Computed values

With harmonic transition-state theory on RPBE//rev-vdW-DF2, we obtain for the surface reaction cyclo[C(CHC)CHCHCHCHCH](ads) → cyclo[C(CHC)CHCCHCHCH](ads) + H(ads) on Ru(0001) a lg(k_fwd/s⁻¹) at 200 °C of 4.9, a lg(k_fwd/s⁻¹) at 300 °C of 6.3, a lg(k_fwd/s⁻¹) at 400 °C of 7.4 and a log10 of the reverse rate constant in s⁻¹ at 300 °C, per site at unit coverages of 8.5. With harmonic transition-state theory on optB88-vdW//rev-vdW-DF2, we obtain for the reaction C2H4* → 2 CH2* on Si/Ti-terminated C54-TiSi2(131) (axes a < b < c) (remark: the same calculation in rev-vdW-DF2 missed its lab check on barriers) a lg(k_fwd/s⁻¹) at 200 °C of -0.4, a lg(k_fwd/s⁻¹) at 300 °C of 2.0, a lg(k_fwd/s⁻¹) at 400 °C of 3.8, a log10 of the reverse rate constant in s⁻¹ at 300 °C, per site at unit coverages of -1.7 and a base-10 logarithm of the reactive sticking coefficient at 300 °C of -4.3. Calculations on the reaction WI2* → WI* + I* on W(110) with harmonic transition-state theory on r2SCAN+rVV10//rev-vdW-DF2 (remark: the same calculation in rev-vdW-DF2 missed its lab check on barriers; a bond is so stretched that an adsorbate may be little more than its pieces; the path may not begin at the reactant's pose) yield a lg(k_fwd/s⁻¹) at 200 °C of 7.9, a lg(k_fwd/s⁻¹) at 300 °C of 8.7 and a lg(k_fwd/s⁻¹) at 400 °C of 9.2. Calculations on the reaction C2H2* → 2 CH* on Rh(211) with harmonic transition-state theory on r2SCAN+rVV10//rev-vdW-DF2 (remark: the same calculation in rev-vdW-DF2 missed its lab check on barriers; a much lower path may exist; the slab's lower magnetic state isn't used) yield a lg(k_fwd/s⁻¹) at 200 °C of 0.1, a lg(k_fwd/s⁻¹) at 300 °C of 2.4, a lg(k_fwd/s⁻¹) at 400 °C of 4.0, a log10 of the reverse rate constant in s⁻¹ at 300 °C, per site at unit coverages of -2.3 and a base-10 logarithm of the reactive sticking coefficient at 300 °C of 0.0.